* Th4Si3Te2 [P-3m1]: r²SCAN G 41 GPa, elastic modulus (E) 105 GPa
* SrPdF4 [I4/mcm]: r²SCAN G 24 GPa, elastic modulus (E) 65 GPa
* BSb [F-43m]: r²SCAN G 92 GPa, elastic modulus (E) 213 GPa
* La2ThO5 [R-3m]: r²SCAN G 60 GPa, elastic modulus (E) 156 GPa